Computed values

the reaction Rh(CH2CHCHCH2)(Cp)* + H* → Rh(CH2CHCHCH2)* + CpH* on Rh(100) was studied in harmonic transition-state theory on r²SCAN+rVV10//rev-vdW-DF2 (remark: the same calculation in rev-vdW-DF2 missed its lab check on barriers; the saddle is only one stage's, and another may be higher; DFT didn't follow the whole path), where its log10 of the reverse rate constant in s⁻¹ at 300 °C, per site at unit coverages equals 5.1.
The reaction Si-CH3 + HBr → Si-Br + CH4 of one molecule with one Si-CH3 bond in Si22C22O33H66 model of organosilicate glass (SiCOH) with a methyl-to-silicon ratio of 1 (d(Si–C) = 1.84 Å for a single typical bond, Si–O = 1.63, 1.63, 1.63 Å and Si–C = 1.84 Å at the attacked Si, leaving C bound to 3 H and 1 Si at 111°, 111°, 111° to the bond) was studied in r²SCAN+rVV10 (remark: not checked against measurements; the glass is a bond-switching model), where its energy of the unreacted molecule adjacent to the bond vs. the isolated molecule and guest-free glass equals -0.14 eV.
the reaction HCOOH* → HCO* + OH* on Ir(211) precovered with 9.1 CO per nm² (1.09 nm² cell) was studied in RPBE//rev-vdW-DF2, where its reverse barrier referenced to the products adsorbed separately equals 0.63 eV, its transition-state energy referenced to the vapour-phase reactant equals 2.04 eV and its change in transition-state energy from the clean surface, with both energies relative to the gas equals 1.81 eV.
A Ga atom (bonded to 5 O; 3.15 Å from the defect) at an O vacancy holding two H (charge +2; as one H on metal and a hydroxyl; the missing O was bonded to 3 Ga; nearest metals Ga at 1.6 Å, Ga at 2.6 Å, Ga at 3.0 Å, Ga at 3.3 Å and Ga at 3.3 Å) in amorphous gallium zinc oxide with an atomic Ga:Zn ratio of 5:1 was studied in LAK on r²SCAN geometries (remark: such values missed their lab check; a learned potential made the glass; the sign means little, as η is near 1), where its ⁷¹Ga quadrupole coupling constant (C_Q) equals 9.3 MHz.